{"compound": "am-InGaZnO4", "system": "H atom (neighbours Ga at 1.63 Å (which has 4 O), In at 2.24 Å (5 O); nearest O at 2.49 and 2.52 Å) at an O vacancy holding one H (charge -1; as H on metal; the missing O was bonded to 2 Ga and 1 Zn; nearest metals In at 2.0 Å, In at 2.1 Å, In at 2.4 Å, Ga at 2.8 Å and Ga at 3.5 Å)", "method": "r2SCAN meta-GGA", "remark": "such values missed their lab check, which had only other elements; a learned potential made the glass; it may ionize in a larger cell; metals trap two of the electrons, and in HSE06 such forms are almost never as stable as charge +1", "quadrupole coupling C_Q of ²H [MHz]": 0.048, "field-gradient asymmetry η": 0.27}